{"formula": "BaCuFeS3", "sg": "Ama2", "xc": "DFT (r2SCAN)", "maximum local magnetic moment [μB]": 3.03, "magnetization [T]": 0.00, "min(E_non-FM) − E_FM [meV per magnetic atom]": -357}
{"formula": "BaNi2SiP3", "sg": "P42/mmc", "xc": "DFT (r2SCAN)", "formation energy per atom [eV per atom]": -0.7}